First-principles data

We ran r²SCAN on Y2IrNi (Amm2) and found that its unit-cell parameter a is 4.046 Å, its b-axis length is 3.929 Å, its c is 10.49 Å, its ρ_calc is 8.540 g/cm3, its nearest-neighbor distance averaged over all atoms is 2.721 Å and its min. internuclear distance is 2.525 Å. When Ti5WMn4 (P4/mmm) is calculated with GGA-PBEsol, the unit-cell parameter a is 2.960 Å and the c is 15.16 Å. When an indium-for-platinum substitution (In_Pt) in L10 CoPt (12.5% In) is calculated with r²SCAN, the unit-cell parameter a is 2.693 Å, the c is 3.754 Å, the average of the 12 shortest interatomic distances from the doping site is 2.737 Å and the volumetric strain based on volume per atom is 1.934 %. When CoNi (P-6m2) is calculated with GGA-PBEsol, the unit-cell parameter a is 2.452 Å, the c is 3.989 Å, the ρ_calc is 9.403 g/cm3, the nearest-neighbor distance averaged over all atoms is 2.446 Å and the min. internuclear distance is 2.446 Å. When a nitrogen-for-oxygen substitution (N_O) (site 1 of 2) in Na5NpO6 (C2/m, #12) (1 in 18) is calculated with GGA-PBEsol, the unit-cell parameter a is 5.813 Å, the b-axis length is 9.952 Å, the c is 5.755 Å, the mean shortest interatomic distance from the doping site is 1.924 Å and the volumetric strain based on volume per atom is 0.517 %. When an aluminum-for-magnesium substitution (Al_Mg) in MgPbSe2 (R3m, #160) (1 in 7) is calculated with r²SCAN, the unit-cell parameter a is 3.985 Å, the c is 21.49 Å, the average of the 6 shortest interatomic distances from the doping site is 2.629 Å and the volumetric strain based on volume per atom is -1.302 %. When an aluminum-for-iron substitution (Al_Fe) in Fe2N (P-31m, #162) (16.7% Al) is calculated with GGA-PBEsol, the unit-cell parameter a is 4.724 Å, the c is 4.300 Å, the average of the 3 shortest interatomic distances from the doping site is 2.046 Å and the volumetric strain based on volume per atom is 1.868 %. We ran r²SCAN on Cr2TiTa2C5 (R3m) (remark: not the ground state) and found that its unit-cell parameter a is 3.102 Å and its c is 36.56 Å. We ran r²SCAN on S substituting for N in Al4NPAs2 (Pmm2) (1 in 4) and found that its unit-cell parameter a is 3.829 Å, its b-axis length is 7.631 Å, its c is 5.245 Å, its average of the 4 shortest interatomic distances from the doping site is 2.459 Å and its volumetric strain based on volume per atom is 3.594 %. When TiNb2Mo3 (Amm2) is calculated with r²SCAN, the unit-cell parameter a is 3.182 Å, the b-axis length is 4.603 Å, the c is 13.48 Å, the ρ_calc is 8.774 g/cm3, the nearest-neighbor distance averaged over all atoms is 2.711 Å and the min. internuclear distance is 2.683 Å. When CsTaSBr4 (C2, #5) is calculated with GGA-PBEsol, the unit-cell parameter a is 12.40 Å, the b-axis length is 5.099 Å, the c is 7.553 Å, the ρ_calc is 4.919 g/cm3, the nearest-neighbor distance averaged over all atoms is 2.584 Å and the cell angle beta (conventional cell) is 109.8 deg. When Ga substituting for Si in Mo4C3Si (Pmm2) (1 in 4) is calculated with r²SCAN, the unit-cell parameter a is 2.961 Å, the b-axis length is 5.993 Å, the c is 5.220 Å, the average of the 6 shortest interatomic distances from the doping site is 2.424 Å and the volumetric strain based on volume per atom is 0.406 %.